{"compound": "Ge", "space_group": "Fd-3m", "system": "in shear on (111) along [-1-12], other stresses relaxed", "method": "r²SCAN", "remark": "past the first instability in r2SCAN", "shortest interatomic distance d(Ge–Ge) at the highest stress for pairs that were neighbours before straining [angstrom]": 2.41, "longest Ge–Ge bond length at peak stress (bonds as defined in the unstrained crystal) [angstrom]": 2.57}